{"compound": "short-circuited Rh/o-Hf0.5Zr0.5O2/Rh heterostructure (polar Pca2_1 phase, all layers (111)-oriented)", "system": "6 cation planes thick, ordered alloy, fcc Rh strained to fit the film, abrupt single-domain model, polarization counted from cubic fluorite, with 1/2 O added and 1/2 H added for each outermost cation at its top interface, polarized away from the top interface", "method": "HSE06 band edges on the r2SCAN+rVV10 line-up", "remark": "this method missed its lab check", "electron SBH at the interface on the tail side of the polarization vector [eV]": 2.70, "electron barrier Φ_e at the interface with positive bound polarization charge [eV]": 2.64, "depth of the valence-band maximum below the electrode Fermi level (P away from the interface) [eV]": 3.06, "hole barrier Φ_h at the interface with positive bound polarization charge [eV]": 3.13}
{"compound": "a shorted capacitor of wurtzite Ga0.67Sc0.33N (0001) between Ni-ended NiAl(001) electrodes", "system": "8 cation planes thick, ordered alloy with zigzag chains of the rarer cation, CsCl-type NiAl strained to fit the film, abrupt single-domain model", "method": "HSE06 band edges on the r2SCAN+rVV10 line-up", "remark": "this method missed its lab check", "electron SBH at the interface on the tail side of the polarization vector [eV]": 2.34, "electron barrier Φ_e at the interface with positive bound polarization charge [eV]": 1.93, "depth of the valence-band maximum below the electrode Fermi level (P away from the interface) [eV]": 1.97, "hole barrier Φ_h at the interface with positive bound polarization charge [eV]": 2.38}
{"compound": "a shorted capacitor of tetragonal (P4mm) PbTiO3 (001) between O-ended IrO2(110) electrodes", "system": "11 cation planes thick, ending in PbO, rutile IrO2 strained to fit the film, single domain", "method": "r2SCAN+rVV10", "remark": "the same calculation in HSE06 missed its lab check; an electrode reconstructed; an interface reacted", "electron SBH at the interface on the tail side of the polarization vector [eV]": 1.35, "electron barrier Φ_e at the interface with positive bound polarization charge [eV]": 0.96, "depth of the valence-band maximum below the electrode Fermi level (P away from the interface) [eV]": 0.68, "hole barrier Φ_h at the interface with positive bound polarization charge [eV]": 1.06}
{"compound": "ferroelectric Pca2_1 Hf0.5Zr0.5O2(001) film sandwiched between N-terminated TiN(111) electrodes under short-circuit conditions", "system": "8 cation planes thick, ordered alloy, rock-salt TiN strained to fit the film, abrupt single-domain model, polarization counted from cubic fluorite, with 1 O removed for each outermost cation at its top interface, polarized toward the top interface", "method": "RPBE on r2SCAN+rVV10 geometries", "remark": "the same calculation in HSE06 missed its lab check; an electrode reconstructed", "electron SBH at the interface on the tail side of the polarization vector [eV]": 1.27, "electron barrier Φ_e at the interface with positive bound polarization charge [eV]": 0.52, "depth of the valence-band maximum below the electrode Fermi level (P away from the interface) [eV]": 2.84, "hole barrier Φ_h at the interface with positive bound polarization charge [eV]": 3.59}
{"compound": "(100) slab of the tetragonal P42/nmc polymorph of HfO2 between short-circuited Ir(110) capacitor plates", "system": "8 cation planes, same lattice as the polar phase, pseudocubic indices, fourfold axis parallel to the film plane along the polar phase's long axis, fcc Ir electrodes strained onto the film, abrupt monodomain", "method": "HSE06 band edges on the r2SCAN+rVV10 line-up", "remark": "this method missed its lab check", "n-type Schottky barrier height Φ_Bn (mean of the two interfaces) [eV]": 2.58, "hole barrier height averaged over both interfaces [eV]": 3.60}
{"compound": "wurtzite Al0.67Sc0.33N(0001) capacitor with short-circuited Mo(110) electrodes", "system": "8 cation planes thick, ordered alloy with zigzag chains of the rarer cation, at +1% biaxial strain, bcc Mo strained to fit the film, abrupt single-domain model", "method": "RPBE on r2SCAN+rVV10 geometries", "remark": "the same calculation in HSE06 missed its lab check", "electron SBH at the interface on the tail side of the polarization vector [eV]": 0.80, "electron barrier Φ_e at the interface with positive bound polarization charge [eV]": 1.10, "depth of the valence-band maximum below the electrode Fermi level (P away from the interface) [eV]": 1.99, "hole barrier Φ_h at the interface with positive bound polarization charge [eV]": 1.68}
{"compound": "wurtzite-phase ZnO (0001) layer between two grounded Zr (0001) contacts", "system": "8 cation monolayers, hcp Zr strained to match the film in-plane, single-domain", "method": "r2SCAN+rVV10", "remark": "the same calculation in HSE06 missed its lab check; an interface reacted; sensitive to the k-mesh; a band edge is near the Fermi level in r2SCAN+rVV10, so carriers may spill into the film", "electron SBH at the interface on the tail side of the polarization vector [eV]": -0.18, "electron barrier Φ_e at the interface with positive bound polarization charge [eV]": -0.27, "depth of the valence-band maximum below the electrode Fermi level (P away from the interface) [eV]": 1.37, "hole barrier Φ_h at the interface with positive bound polarization charge [eV]": 1.46}
{"compound": "shorted capacitor of wurtzite Al0.67Sc0.33N (0001) on Pt(111) and under Zr-ended ZrN(111)", "system": "8 cation planes thick, ordered alloy with zigzag chains of the rarer cation, fcc Pt and rock-salt ZrN strained to fit the film, abrupt single-domain model, polarized away from the top interface", "method": "HSE06 band edges on the r2SCAN+rVV10 line-up", "remark": "this method missed its lab check", "electron SBH at the interface on the tail side of the polarization vector [eV]": 1.33, "electron barrier Φ_e at the interface with positive bound polarization charge [eV]": 2.59, "depth of the valence-band maximum below the electrode Fermi level (P away from the interface) [eV]": 2.97, "hole barrier Φ_h at the interface with positive bound polarization charge [eV]": 1.71}
{"compound": "a shorted capacitor of wurtzite Ga0.67Sc0.33N (0001) between W(110) electrodes", "system": "8 cation planes thick, ordered alloy with zigzag chains of the rarer cation, bcc W strained to fit the film, single domain", "method": "LDA on r2SCAN+rVV10 geometries", "remark": "the same calculation in HSE06 missed its lab check; an interface reacted", "electron SBH at the interface on the tail side of the polarization vector [eV]": 0.96, "electron barrier Φ_e at the interface with positive bound polarization charge [eV]": 1.57, "depth of the valence-band maximum below the electrode Fermi level (P away from the interface) [eV]": 2.12, "hole barrier Φ_h at the interface with positive bound polarization charge [eV]": 1.51}
{"compound": "zero-bias MIM junction of FE ZrO2(111) (Pca2_1) with Ru(0001) on both sides", "system": "thickness 8 cation layers, hcp-Ru strained to the film's in-plane lattice, single domain, abrupt interfaces, cubic fluorite as the polarization reference", "method": "LDA on r2SCAN+rVV10 geometries", "remark": "the same calculation in HSE06 missed its lab check", "electron SBH at the interface on the tail side of the polarization vector [eV]": 1.34, "electron barrier Φ_e at the interface with positive bound polarization charge [eV]": 1.56, "depth of the valence-band maximum below the electrode Fermi level (P away from the interface) [eV]": 2.44, "hole barrier Φ_h at the interface with positive bound polarization charge [eV]": 2.21}
{"compound": "a shorted capacitor of polar (Pca21) ZrO2 (001) between Mo(110) electrodes", "system": "8 cation planes thick, bcc Mo strained to fit the film, abrupt single-domain model, polarization counted from cubic fluorite, with 1/2 N added for each outermost cation at its top interface, polarized away from the top interface", "method": "HSE06 band edges on the r2SCAN+rVV10 line-up", "remark": "this method missed its lab check", "electron SBH at the interface on the tail side of the polarization vector [eV]": 1.92, "electron barrier Φ_e at the interface with positive bound polarization charge [eV]": 1.86, "depth of the valence-band maximum below the electrode Fermi level (P away from the interface) [eV]": 3.63, "hole barrier Φ_h at the interface with positive bound polarization charge [eV]": 3.70}
{"compound": "a shorted capacitor of polar (Pca21) ZrO2 (111) between Pd(111) electrodes", "system": "6 cation planes thick, fcc Pd strained to fit the film, abrupt single-domain model, polarization counted from cubic fluorite", "method": "PBEsol with a finer k-mesh on r2SCAN+rVV10 geometries", "remark": "the same calculation in HSE06 missed its lab check", "electron SBH at the interface on the tail side of the polarization vector [eV]": 1.89, "electron barrier Φ_e at the interface with positive bound polarization charge [eV]": 1.75, "depth of the valence-band maximum below the electrode Fermi level (P away from the interface) [eV]": 1.93, "hole barrier Φ_h at the interface with positive bound polarization charge [eV]": 2.07}
{"compound": "zero-bias MIM junction of FE ZrO2(001) (Pca2_1) with W(110) on both sides", "system": "t = 10 cation planes, W (bcc) strained to film, abrupt, single-domain, P relative to Fm-3m fluorite", "method": "HSE06 band edges on the r2SCAN+rVV10 line-up", "remark": "this method missed its lab check", "electron SBH at the interface on the tail side of the polarization vector [eV]": 2.02, "electron barrier Φ_e at the interface with positive bound polarization charge [eV]": 2.32, "depth of the valence-band maximum below the electrode Fermi level (P away from the interface) [eV]": 3.52, "hole barrier Φ_h at the interface with positive bound polarization charge [eV]": 3.23}
{"compound": "zero-bias MIM junction of FE Hf0.5Zr0.5O2(001) (Pca2_1) with Mo(110) on both sides", "system": "8 cation planes thick, ordered alloy, bcc Mo strained to fit the film, abrupt single-domain model, polarization counted from cubic fluorite, with Sr in place of all the outermost cations and 1 O removed for each outermost cation at its top interface, polarized toward the top interface", "method": "PBEsol on r2SCAN+rVV10 geometries", "remark": "the same calculation in HSE06 missed its lab check; the film became distorted at an interface", "electron SBH at the interface on the tail side of the polarization vector [eV]": 1.66, "electron barrier Φ_e at the interface with positive bound polarization charge [eV]": 2.32, "depth of the valence-band maximum below the electrode Fermi level (P away from the interface) [eV]": 2.41, "hole barrier Φ_h at the interface with positive bound polarization charge [eV]": 1.75}
{"compound": "short-circuited Ir/o-Hf0.5Zr0.5O2/Ir heterostructure (polar Pca2_1 phase, all layers (111)-oriented)", "system": "6 cation planes thick, ordered alloy, fcc Ir strained to fit the film, abrupt single-domain model, polarization counted from cubic fluorite, with 1/2 O added for each outermost cation at its top interface, polarized toward the top interface", "method": "r2SCAN+rVV10", "remark": "the same calculation in HSE06 missed its lab check", "electron SBH at the interface on the tail side of the polarization vector [eV]": 2.20, "electron barrier Φ_e at the interface with positive bound polarization charge [eV]": 2.64, "depth of the valence-band maximum below the electrode Fermi level (P away from the interface) [eV]": 2.41, "hole barrier Φ_h at the interface with positive bound polarization charge [eV]": 1.97}
{"compound": "a shorted capacitor of tetragonal (P4mm) KNbO3 (001) between Rh(001) electrodes", "system": "16 cation planes thick, ending in NbO2 below and KO above, fcc Rh strained to fit the film, abrupt single-domain model, polarized toward the top interface, reached by spontaneous reversal from the opposite polarity", "method": "LDA on r2SCAN+rVV10 geometries", "remark": "the same calculation in HSE06 missed its lab check; a band edge is near the Fermi level in r2SCAN+rVV10, so carriers may spill into the film", "electron SBH at the interface on the tail side of the polarization vector [eV]": 0.07, "electron barrier Φ_e at the interface with positive bound polarization charge [eV]": -0.06, "depth of the valence-band maximum below the electrode Fermi level (P away from the interface) [eV]": 1.45, "hole barrier Φ_h at the interface with positive bound polarization charge [eV]": 1.58}